{"formula": "GeH2(OH)-SiH3 + ClO⁻ reaction in aqueous solution (Ge–Si bond oxidation, SiGe cluster model)", "case": "3 additional explicit water molecules, 1 M etchant, stepwise oxidation", "xc": "PBE0-D3(BJ)/SMD//B3LYP-D4", "remark": "this method missed its lab check", "Gibbs energy of the reactant complex relative to the separated reactants (25 °C) [kJ/mol]": 19.4, "Gibbs energy of the intermediate relative to the separated reactants (adduct, 25 °C) [kJ/mol]": 35.8, "Gibbs energy of the second transition state relative to the separated reactants (Si-O forms, Ge-Si breaks and O-Cl breaks, 25 °C) [kJ/mol]": 47.8, "Gibbs energy of the product complex relative to the separated reactants (25 °C) [kJ/mol]": -393.6}
{"formula": "the aqueous cleavage of the B-O bond of B(OH)F-OSi(OH)3 (a cluster model of borosilicate glass) by HF with HCl", "case": "3 further explicit waters, etchant at 1 mol/L, its parts already together, associative path", "xc": "ωB97M-V/C-PCM//B3LYP-D4", "remark": "this method missed its lab check", "Gibbs energy of the reactant complex relative to the separated reactants (25 °C) [kJ/mol]": 21.5, "Gibbs energy of the first transition state relative to the separated reactants (B-F forms and H transfer, 25 °C) [kJ/mol]": 31.5, "Gibbs energy of the first intermediate relative to the separated reactants (adduct, 25 °C) [kJ/mol]": 4.6, "Gibbs energy of the second intermediate relative to the separated reactants (adduct, 25 °C) [kJ/mol]": 2.3, "Gibbs energy of the product complex relative to the separated reactants (25 °C) [kJ/mol]": 2.6}
{"formula": "the aqueous cleavage of the Sc-O bond of Sc(OH)F(H2O)-OSc(OH)2(H2O) (a cluster model of Sc2O3) by HF2⁻", "case": "3 further explicit waters, etchant at 1 mol/L, a path on which the metal first binds the new group", "xc": "ωB97M-V/C-PCM//B3LYP-D4", "remark": "this method missed its lab check; includes the metal's uptake of water; the metal may hold too few waters; forms with a further bridge, which can be much lower, were left out", "Gibbs energy of the reactant complex relative to the separated reactants (25 °C) [kJ/mol]": -110.4, "Gibbs energy of the first transition state relative to the separated reactants (Sc-F forms, 25 °C) [kJ/mol]": -93.9, "Gibbs energy of the second transition state relative to the separated reactants (Sc-F forms, 25 °C) [kJ/mol]": -121.3, "Gibbs energy of the third intermediate relative to the separated reactants (with the bond whole and a new group other than water on the metal, 25 °C) [kJ/mol]": -136.2}
{"formula": "Si-N bond breaking by F⁻(aq) in SiCN modeled as a SiF3-NHSi(CH3)3 cluster", "case": "with 3 extra explicit water molecules and 1 M etchant, via an associative route", "xc": "ωB97M-V/SMD//B3LYP-D4", "remark": "this method missed its lab check", "Gibbs energy of the reactant complex relative to the separated reactants (25 °C) [kJ/mol]": 25.0, "Gibbs energy of the first transition state relative to the separated reactants (Si-F forms, 25 °C) [kJ/mol]": 25.2, "Gibbs energy of the first intermediate relative to the separated reactants (adduct, 25 °C) [kJ/mol]": -17.4, "Gibbs energy of the second transition state relative to the separated reactants (Si-O forms, 25 °C) [kJ/mol]": 19.4, "Gibbs energy of the second intermediate relative to the separated reactants (adduct, 25 °C) [kJ/mol]": 18.7, "Gibbs energy of the third transition state relative to the separated reactants (2 H transfers, 25 °C) [kJ/mol]": 28.3}
{"formula": "Si–O bond-breaking reaction between the F⁻ ion and Si(OH)3-OH under aqueous conditions", "case": "with 2 extra explicit water molecules and 1 M etchant, via an associative route", "xc": "PBE0-D3(BJ)/SMD//B3LYP-D4", "remark": "this method missed its lab check", "Gibbs energy of the reactant complex relative to the separated reactants (25 °C) [kJ/mol]": -6.4, "Gibbs energy of the first transition state relative to the separated reactants (Si-F forms, 25 °C) [kJ/mol]": 25.9, "Gibbs energy of the intermediate relative to the separated reactants (adduct, 25 °C) [kJ/mol]": 17.3, "Gibbs energy of the second transition state relative to the separated reactants (Si-O breaks and H transfer, 25 °C) [kJ/mol]": 60.7, "Gibbs energy of the product complex relative to the separated reactants (25 °C) [kJ/mol]": 8.5}
{"formula": "the aqueous cleavage of the Ga-As bond of Ga(OH)2(H2O)-AsH2 (a cluster model of GaAs) by water", "case": "3 further explicit waters, in pure water, hydrolysis", "xc": "ωB97M-V/SMD//B3LYP-D4", "remark": "this method missed its lab check; includes the metal's uptake of water; the metal may hold too few waters", "Gibbs energy of the reactant complex relative to the separated reactants (25 °C) [kJ/mol]": -0.2, "Gibbs energy of the product complex relative to the separated reactants (25 °C) [kJ/mol]": 6.7}
{"formula": "Ge–N bond breaking by HF2⁻(aq) in the GeF3-NH2 cluster model of an oxidized Ge nitride surface", "case": "with 3 extra explicit water molecules and 1 M etchant, via an associative route", "xc": "PBE0-D3(BJ)/SMD//B3LYP-D4", "remark": "this method missed its lab check", "Gibbs energy of the reactant complex relative to the separated reactants (25 °C) [kJ/mol]": 26.0, "Gibbs energy of the first intermediate relative to the separated reactants (adduct, 25 °C) [kJ/mol]": -12.9, "Gibbs energy of the second transition state relative to the separated reactants (2 H transfers, 25 °C) [kJ/mol]": -13.6, "Gibbs energy of the second intermediate relative to the separated reactants (adduct, 25 °C) [kJ/mol]": -24.9, "Gibbs energy of the third transition state relative to the separated reactants (3 H transfers, 25 °C) [kJ/mol]": -25.4, "Gibbs energy of the third intermediate relative to the separated reactants (adduct, 25 °C) [kJ/mol]": -47.6}
{"formula": "Si-O bond breaking by H3PO4(aq) in SiO2 modeled as a Si(OH)3-OSi(OH)2F cluster", "case": "with 3 extra explicit water molecules and 1 M etchant, via an associative route", "xc": "ωB97M-V/C-PCM//B3LYP-D4", "remark": "this method missed its lab check", "Gibbs energy of the reactant complex relative to the separated reactants (25 °C) [kJ/mol]": 3.5, "Gibbs energy of the first transition state relative to the separated reactants (Si-O forms and 2 H transfers, 25 °C) [kJ/mol]": 69.9, "Gibbs energy of the first intermediate relative to the separated reactants (adduct, 25 °C) [kJ/mol]": 28.4, "Gibbs energy of the second intermediate relative to the separated reactants (adduct, 25 °C) [kJ/mol]": 52.2, "Gibbs energy of the third transition state relative to the separated reactants (Si-O breaks and H transfer, 25 °C) [kJ/mol]": 74.5, "Gibbs energy of the product complex relative to the separated reactants (25 °C) [kJ/mol]": 16.0}
{"formula": "Hf-O bond breaking by aqueous H2O2 in the Hf(OSiH3)2(OH)-OSiH3 cluster model of Hf silicate without splitting the etchant's O-O bond", "case": "extra explicit waters: 3, etchant: 1 M, path: new group binds to the metal first", "xc": "ωB97M-V/C-PCM//B3LYP-D4", "remark": "this method missed its lab check; includes the metal's uptake of water; the metal may hold too few waters; forms with a further bridge, which can be much lower, were left out", "Gibbs energy of the reactant complex relative to the separated reactants (25 °C) [kJ/mol]": -66.3, "Gibbs energy of the first transition state relative to the separated reactants (Hf-O forms and H transfer, 25 °C) [kJ/mol]": -16.9, "Gibbs energy of the first intermediate relative to the separated reactants (with the bond whole and a new group other than water on the metal, 25 °C) [kJ/mol]": -63.4, "Gibbs energy of the second transition state relative to the separated reactants (2 H transfers, 25 °C) [kJ/mol]": -26.6, "Gibbs energy of the second intermediate relative to the separated reactants (with the bond whole and a new group other than water on the metal, 25 °C) [kJ/mol]": -27.5, "Gibbs energy of the third transition state relative to the separated reactants (Hf-O breaks, 25 °C) [kJ/mol]": 2.0}
{"formula": "the aqueous cleavage of the Si-O bond of Si(NH2)2(OH)-OSiH3 (a cluster model of silicon oxynitride) by two HF", "case": "3 further explicit waters, etchant at 1 mol/L, its parts already together, associative path", "xc": "ωB97M-V/SMD//B3LYP-D4", "remark": "this method missed its lab check", "Gibbs energy of the reactant complex relative to the separated reactants (25 °C) [kJ/mol]": -10.3, "Gibbs energy of the first transition state relative to the separated reactants (Si-F forms and H transfer, 25 °C) [kJ/mol]": 11.6, "Gibbs energy of the first intermediate relative to the separated reactants (adduct, 25 °C) [kJ/mol]": -46.2, "Gibbs energy of the second transition state relative to the separated reactants (2 H transfers, 25 °C) [kJ/mol]": -32.4, "Gibbs energy of the second intermediate relative to the separated reactants (adduct, 25 °C) [kJ/mol]": -73.9, "Gibbs energy of the third transition state relative to the separated reactants (Si-O forms and H transfer, 25 °C) [kJ/mol]": -31.3}
{"formula": "Sc-O bond breaking by F⁻(aq) in Sc2O3 modeled as a ScCl2(H2O)-OSc(OH)2(H2O) cluster", "case": "extra explicit waters: 3, etchant: 1 M, path: new group binds to the metal first", "xc": "LC-ωPBE-D3(BJ)/SMD//B3LYP-D4", "remark": "this method missed its lab check; includes the metal's uptake of water; the metal may hold too few waters; forms with a further bridge, which can be much lower, were left out", "Gibbs energy of the reactant complex relative to the separated reactants (25 °C) [kJ/mol]": -74.7, "Gibbs energy of the first transition state relative to the separated reactants (Sc-F forms, 25 °C) [kJ/mol]": -36.3, "Gibbs energy of the intermediate relative to the separated reactants (with the bond whole and a new group other than water on the metal, 25 °C) [kJ/mol]": -108.8, "Gibbs energy of the second transition state relative to the separated reactants (Sc-O breaks and H transfer, 25 °C) [kJ/mol]": -60.3, "Gibbs energy of the product complex relative to the separated reactants (25 °C) [kJ/mol]": -80.8}
{"formula": "In-O bond breaking by HF(aq) in In2O3 modeled as an InCl2(H2O)-OIn(OH)2(H2O) cluster", "case": "extra explicit waters: 3, etchant: 1 M, path: new group binds to the metal first", "xc": "PBE0-D3(BJ)/SMD//B3LYP-D4", "remark": "this method missed its lab check; includes the metal's uptake of water; the metal may hold too few waters; forms with a further bridge, which can be much lower, were left out", "Gibbs energy of the reactant complex relative to the separated reactants (25 °C) [kJ/mol]": -40.1, "Gibbs energy of the first transition state relative to the separated reactants (In-F forms, 25 °C) [kJ/mol]": -12.5, "Gibbs energy of the intermediate relative to the separated reactants (with the bond whole and a new group other than water on the metal, 25 °C) [kJ/mol]": -50.6, "Gibbs energy of the second transition state relative to the separated reactants (In-O breaks, 25 °C) [kJ/mol]": -21.9, "Gibbs energy of the product complex relative to the separated reactants (25 °C) [kJ/mol]": -35.1}
{"formula": "aqueous oxidation of the Si-H bond in SiF3-H by H2O2 with HF", "case": "extra explicit H2O: 3, etchant: 1 M and preassociated, oxidation: multistep", "xc": "ωB97M-V/SMD//B3LYP-D4", "remark": "this method missed its lab check", "Gibbs energy of the reactant complex relative to the separated reactants (25 °C) [kJ/mol]": 23.8, "Gibbs energy of the first transition state relative to the separated reactants (Si-O forms and H transfer, 25 °C) [kJ/mol]": 36.6, "Gibbs energy of the intermediate relative to the separated reactants (adduct, 25 °C) [kJ/mol]": 24.7, "Gibbs energy of the second transition state relative to the separated reactants (H-O forms, Si-H breaks and O-O breaks, 25 °C) [kJ/mol]": 80.2, "Gibbs energy of the product complex relative to the separated reactants (25 °C) [kJ/mol]": -480.2}
{"formula": "the aqueous cleavage of the Si-Ge bond of SiH(GeH3)(OH)-GeH3 (a cluster model of SiGe) by water (helped by H3PO4)", "case": "3 further explicit waters, etchant at 1 mol/L, direct path with no adduct", "xc": "LC-ωPBE-D3(BJ)/SMD//B3LYP-D4", "remark": "this method missed its lab check", "Gibbs energy of the reactant complex relative to the separated reactants (25 °C) [kJ/mol]": 14.3, "Gibbs energy of the first transition state relative to the separated reactants (Si-O forms, Si-Ge breaks and H transfer, 25 °C) [kJ/mol]": 109.7, "Gibbs energy of the intermediate relative to the separated reactants (with the bond broken and a new group on the center, 25 °C) [kJ/mol]": 97.9, "Gibbs energy of the second transition state relative to the separated reactants (2 H transfers, 25 °C) [kJ/mol]": 91.7, "Gibbs energy of the product complex relative to the separated reactants (25 °C) [kJ/mol]": -52.4}
{"formula": "the aqueous oxidation of the Ge-Ge bond of GeH2(GeH3)-GeH3 (a cluster model of germanium) by HO2⁻", "case": "1 further explicit water, etchant at 1 mol/L, one-step oxidation", "xc": "ωB97M-V/C-PCM//B3LYP-D4", "remark": "this method missed its lab check; with so few waters the separated reactants lie too high, so the etchant seems too reactive", "Gibbs energy of the reactant complex relative to the separated reactants (25 °C) [kJ/mol]": 37.0, "Gibbs energy of the transition state relative to the separated reactants (2 Ge-O bonds form, Ge-Ge breaks and O-O breaks, 25 °C) [kJ/mol]": 93.8, "Gibbs energy of the product complex relative to the separated reactants (25 °C) [kJ/mol]": -322.3}
{"formula": "GeH3–SiH3 + H2O (aqueous Ge–Si cleavage assisted by NH3, SiGe cluster model)", "case": "with 3 extra water molecules treated explicitly, 1 mol L⁻¹ etchant, direct pathway involving no adduct", "xc": "PBE0-D3(BJ)/SMD//B3LYP-D4", "remark": "this method missed its lab check", "Gibbs energy of the reactant complex relative to the separated reactants (25 °C) [kJ/mol]": 26.5, "Gibbs energy of the intermediate relative to the separated reactants (with the bond broken and a new group on the center, 25 °C) [kJ/mol]": 132.7, "Gibbs energy of the second transition state relative to the separated reactants (H transfer, 25 °C) [kJ/mol]": 137.2, "Gibbs energy of the product complex relative to the separated reactants (25 °C) [kJ/mol]": 36.7}
{"formula": "aqueous-phase scission of the titanium–oxygen bond in Ti(OH)F2-OTi(OH)3 (a molecular model for TiO2) by H2O2 (whose oxygen–oxygen bond stays intact)", "case": "extra explicit waters: 3, etchant: 1 M, path: new group binds to the metal first", "xc": "LC-ωPBE-D3(BJ)/SMD//B3LYP-D4", "remark": "this method missed its lab check; includes the metal's uptake of water; the metal may hold too few waters; forms with a further bridge, which can be much lower, were left out", "Gibbs energy of the reactant complex relative to the separated reactants (25 °C) [kJ/mol]": -11.8, "Gibbs energy of the first transition state relative to the separated reactants (Ti-O forms, 25 °C) [kJ/mol]": 6.4, "Gibbs energy of the first intermediate relative to the separated reactants (with the bond whole and a new group other than water on the metal, 25 °C) [kJ/mol]": -6.8, "Gibbs energy of the second transition state relative to the separated reactants (H transfer, 25 °C) [kJ/mol]": -8.2, "Gibbs energy of the second intermediate relative to the separated reactants (with the bond whole and a new group other than water on the metal, 25 °C) [kJ/mol]": -27.1, "Gibbs energy of the third transition state relative to the separated reactants (2 H transfers, 25 °C) [kJ/mol]": -19.9}
{"formula": "aqueous oxidation of the Si-Si bond of SiH(NH2)2-SiH3 (a cluster model of silicon-rich nitride) by peracetic acid", "case": "3 additional explicit water molecules, 1 M etchant, stepwise oxidation", "xc": "r2SCAN-D4/SMD//B3LYP-D4", "remark": "this method missed its lab check", "Gibbs energy of the reactant complex relative to the separated reactants (25 °C) [kJ/mol]": 13.0, "Gibbs energy of the first transition state relative to the separated reactants (Si-O forms, 25 °C) [kJ/mol]": 26.0, "Gibbs energy of the intermediate relative to the separated reactants (adduct, 25 °C) [kJ/mol]": -24.4, "Gibbs energy of the second transition state relative to the separated reactants (2 Si-O bonds form, Si-Si breaks and O-O breaks, 25 °C) [kJ/mol]": -30.5, "Gibbs energy of the product complex relative to the separated reactants (25 °C) [kJ/mol]": -585.5}
{"formula": "the aqueous cleavage of the Ga-O bond of GaF2(H2O)-OGa(OH)2(H2O) (a cluster model of Ga2O3) by HF", "case": "3 further explicit waters, etchant at 1 mol/L, a path on which the metal first binds the new group", "xc": "ωB97M-V/SMD//B3LYP-D4", "remark": "this method missed its lab check; includes the metal's uptake of water; the metal may hold too few waters; forms with a further bridge, which can be much lower, were left out", "Gibbs energy of the reactant complex relative to the separated reactants (25 °C) [kJ/mol]": -33.1, "Gibbs energy of the first transition state relative to the separated reactants (Ga-F forms and H transfer, 25 °C) [kJ/mol]": -9.7, "Gibbs energy of the intermediate relative to the separated reactants (with the bond whole and a new group other than water on the metal, 25 °C) [kJ/mol]": -50.6, "Gibbs energy of the product complex relative to the separated reactants (25 °C) [kJ/mol]": -30.6}
{"formula": "the aqueous cleavage of the In-N bond of In(OH)2(H2O)-NH2 (a cluster model of InN) by HBr", "case": "3 further explicit waters, etchant at 1 mol/L, its parts already together, a path on which the metal first binds the new group", "xc": "PBE0-D3(BJ)/SMD//B3LYP-D4", "remark": "this method missed its lab check; includes the metal's uptake of water; the metal may hold too few waters", "Gibbs energy of the reactant complex relative to the separated reactants (25 °C) [kJ/mol]": -52.8, "Gibbs energy of the intermediate relative to the separated reactants (with the bond whole and a new group other than water on the metal, 25 °C) [kJ/mol]": -68.3, "Gibbs energy of the product complex relative to the separated reactants (25 °C) [kJ/mol]": -54.7}
{"formula": "Ge-H oxidation of Ge(GeH3)3-H (Ge cluster model) by H2SO5(aq)", "case": "3 extra explicit H2O, preassociated etchant at 1 mol/L, concerted oxidation", "xc": "ωB97M-V/SMD//B3LYP-D4", "remark": "this method missed its lab check", "Gibbs energy of the reactant complex relative to the separated reactants (25 °C) [kJ/mol]": 26.7, "Gibbs energy of the product complex relative to the separated reactants (25 °C) [kJ/mol]": -368.4}
{"formula": "Si-O bond breaking by H3PO4(aq) in SiO2 modeled as a SiF3-OSi(OH)3 cluster", "case": "with 4 extra explicit water molecules and 1 M etchant, via an associative route", "xc": "ωB97M-V/SMD//B3LYP-D4", "remark": "this method missed its lab check", "Gibbs energy of the reactant complex relative to the separated reactants (25 °C) [kJ/mol]": 13.0, "Gibbs energy of the first transition state relative to the separated reactants (Si-O forms, 25 °C) [kJ/mol]": 21.6, "Gibbs energy of the first intermediate relative to the separated reactants (adduct, 25 °C) [kJ/mol]": 5.0, "Gibbs energy of the second transition state relative to the separated reactants (Si-O forms, 25 °C) [kJ/mol]": 28.9, "Gibbs energy of the second intermediate relative to the separated reactants (adduct, 25 °C) [kJ/mol]": 15.0, "Gibbs energy of the third transition state relative to the separated reactants (H transfer, 25 °C) [kJ/mol]": 25.0}
{"formula": "the aqueous cleavage of the Ga-O bond of Ga(OH)2(H2O)-OGa(OH)2(H2O) (a cluster model of Ga2O3) by HF with H3O⁺", "case": "3 further explicit waters, etchant at 1 mol/L, its parts already together, a path on which the metal first binds the new group", "xc": "ωB97M-V/C-PCM//B3LYP-D4", "remark": "this method missed its lab check; includes the metal's uptake of water; the metal may hold too few waters; forms with a further bridge, which can be much lower, were left out", "Gibbs energy of the reactant complex relative to the separated reactants (25 °C) [kJ/mol]": -63.7, "Gibbs energy of the first transition state relative to the separated reactants (Ga-F forms, 25 °C) [kJ/mol]": -46.7, "Gibbs energy of the product complex relative to the separated reactants (25 °C) [kJ/mol]": -88.0}
{"formula": "Al–O bond cleavage in Al(OH)2(H2O)-OAl(OH)2(H2O) (a cluster model of Al2O3) by H2PO4⁻ in aqueous solution", "case": "extra explicit waters: 3, etchant: 1 M, path: new group binds to the metal first", "xc": "r2SCAN-D4/SMD//B3LYP-D4", "remark": "this method missed its lab check; includes the metal's uptake of water; the metal may hold too few waters; forms with a further bridge, which can be much lower, were left out", "Gibbs energy of the reactant complex relative to the separated reactants (25 °C) [kJ/mol]": -38.6, "Gibbs energy of the first transition state relative to the separated reactants (Al-O forms and H transfer, 25 °C) [kJ/mol]": -19.6, "Gibbs energy of the second transition state relative to the separated reactants (Al-O breaks, 25 °C) [kJ/mol]": -33.4, "Gibbs energy of the product complex relative to the separated reactants (25 °C) [kJ/mol]": -55.9}
{"formula": "H3PO4-assisted hydrolysis of the Si–N bond in the silicon nitride cluster model SiF3-NHSi(OH)3 in aqueous solution", "case": "with 3 extra explicit water molecules and 1 M etchant, via an associative route", "xc": "r2SCAN-D4/SMD//B3LYP-D4", "remark": "this method missed its lab check", "Gibbs energy of the reactant complex relative to the separated reactants (25 °C) [kJ/mol]": 8.1, "Gibbs energy of the first transition state relative to the separated reactants (Si-O forms, 25 °C) [kJ/mol]": 23.2, "Gibbs energy of the first intermediate relative to the separated reactants (adduct, 25 °C) [kJ/mol]": 1.4, "Gibbs energy of the second transition state relative to the separated reactants (H transfer, 25 °C) [kJ/mol]": 12.5, "Gibbs energy of the second intermediate relative to the separated reactants (adduct, 25 °C) [kJ/mol]": -20.2, "Gibbs energy of the third transition state relative to the separated reactants (Si-O forms, 25 °C) [kJ/mol]": -3.4}
{"formula": "HF2⁻ attack on Si(OH)3-OH in aqueous solution with Si–O bond cleavage", "case": "with 2 extra explicit water molecules and 1 M etchant, via an associative route", "xc": "LC-ωPBE-D3(BJ)/SMD//B3LYP-D4", "remark": "this method missed its lab check", "Gibbs energy of the reactant complex relative to the separated reactants (25 °C) [kJ/mol]": 6.6, "Gibbs energy of the first transition state relative to the separated reactants (Si-F forms, 25 °C) [kJ/mol]": 48.4, "Gibbs energy of the intermediate relative to the separated reactants (adduct, 25 °C) [kJ/mol]": 29.2, "Gibbs energy of the second transition state relative to the separated reactants (Si-O breaks and H transfer, 25 °C) [kJ/mol]": 48.4, "Gibbs energy of the product complex relative to the separated reactants (25 °C) [kJ/mol]": 0.0}
{"formula": "aqueous cleavage of the Si-O bond of Si(CH3)2-O in the ring Si(CH3)2O(SiH2O)3 (a cluster model of a low-k organosilicate) by water (helped by H3PO4)", "case": "with 3 extra water molecules treated explicitly, 1 mol L⁻¹ etchant, direct pathway involving no adduct", "xc": "ωB97M-V/SMD//B3LYP-D4", "remark": "this method missed its lab check", "Gibbs energy of the reactant complex relative to the separated reactants (25 °C) [kJ/mol]": 22.7, "Gibbs energy of the transition state relative to the separated reactants (Si-O forms, Si-O breaks and 2 H transfers, 25 °C) [kJ/mol]": 104.3, "Gibbs energy of the product complex relative to the separated reactants (25 °C) [kJ/mol]": 32.9}
{"formula": "aqueous cleavage of the Si-H bond of Si-H on the dimer of a nine-atom cage cut from Si(100) and capped with H (a cluster model of silicon) by HF2⁻ with NH4⁺", "case": "associative route in 1 M pre-associated etchant with 3 extra explicit solvent waters", "xc": "r2SCAN-D4/SMD//B3LYP-D4", "remark": "this method missed its lab check", "Gibbs energy of the reactant complex relative to the separated reactants (25 °C) [kJ/mol]": 27.8, "Gibbs energy of the intermediate relative to the separated reactants (adduct, 25 °C) [kJ/mol]": 64.3, "Gibbs energy of the second transition state relative to the separated reactants (Si-H breaks and H transfer, 25 °C) [kJ/mol]": 104.9, "Gibbs energy of the product complex relative to the separated reactants (25 °C) [kJ/mol]": -4.7}
{"formula": "the aqueous cleavage of the In-O bond of In(OH)2(H2O)-OIn(OH)2(H2O) (a cluster model of In2O3) by F⁻", "case": "3 further explicit waters, etchant at 1 mol/L, a path on which the metal first binds the new group", "xc": "ωB97M-V/C-PCM//B3LYP-D4", "remark": "this method missed its lab check; includes the metal's uptake of water; the metal may hold too few waters; forms with a further bridge, which can be much lower, were left out", "Gibbs energy of the reactant complex relative to the separated reactants (25 °C) [kJ/mol]": -69.0, "Gibbs energy of the first transition state relative to the separated reactants (In-F forms, 25 °C) [kJ/mol]": -42.1, "Gibbs energy of the intermediate relative to the separated reactants (with the bond whole and a new group other than water on the metal, 25 °C) [kJ/mol]": -84.3, "Gibbs energy of the second transition state relative to the separated reactants (In-O breaks, 25 °C) [kJ/mol]": -46.0, "Gibbs energy of the product complex relative to the separated reactants (25 °C) [kJ/mol]": -54.6}
{"formula": "cleavage of the Sc–O bond of the scandium silicate cluster model Sc(OH)2(H2O)-OSi(OH)3 by OH⁻ in water", "case": "with 3 extra water molecules treated explicitly, 1 mol L⁻¹ etchant, via hydrolysis", "xc": "LC-ωPBE-D3(BJ)/SMD//B3LYP-D4", "remark": "this method missed its lab check; includes the metal's uptake of water; the metal may hold too few waters; forms with a further bridge, which can be much lower, were left out", "Gibbs energy of the reactant complex relative to the separated reactants (25 °C) [kJ/mol]": -58.0, "Gibbs energy of the transition state relative to the separated reactants (Sc-O breaks, 25 °C) [kJ/mol]": -17.5, "Gibbs energy of the product complex relative to the separated reactants (25 °C) [kJ/mol]": -46.1}
{"formula": "oxidative attack of Br2 on the Al–As bond of the AlCl2(H2O)–AsH2 cluster model of AlAs in water", "case": "3 additional explicit water molecules, 1 M etchant, stepwise oxidation", "xc": "r2SCAN-D4/SMD//B3LYP-D4", "remark": "this method missed its lab check; includes the metal's uptake of water; the metal may hold too few waters", "Gibbs energy of the reactant complex relative to the separated reactants (25 °C) [kJ/mol]": -11.6, "Gibbs energy of the intermediate relative to the separated reactants (with the bond whole and no new group other than water on the metal after the oxidant has split, 25 °C) [kJ/mol]": -250.0, "Gibbs energy of the second transition state relative to the separated reactants (Al-As breaks, 25 °C) [kJ/mol]": -247.3, "Gibbs energy of the product complex relative to the separated reactants (25 °C) [kJ/mol]": -292.1}
{"formula": "Si–Ge bond cleavage in SiH2(GeH3)-GeH3 (a cluster model of SiGe) by HF2⁻ in aqueous solution", "case": "with 6 extra explicit water molecules and 1 M etchant, via an associative route", "xc": "ωB97M-V/SMD//B3LYP-D4", "remark": "this method missed its lab check", "Gibbs energy of the reactant complex relative to the separated reactants (25 °C) [kJ/mol]": 28.4, "Gibbs energy of the first transition state relative to the separated reactants (Si-F forms, 25 °C) [kJ/mol]": 64.7, "Gibbs energy of the first intermediate relative to the separated reactants (adduct, 25 °C) [kJ/mol]": 61.9, "Gibbs energy of the second intermediate relative to the separated reactants (with the bond broken and a new group on the center, 25 °C) [kJ/mol]": 79.8, "Gibbs energy of the third intermediate relative to the separated reactants (with the bond broken and a new group on the center, 25 °C) [kJ/mol]": 80.2, "Gibbs energy of the product complex relative to the separated reactants (25 °C) [kJ/mol]": -46.1}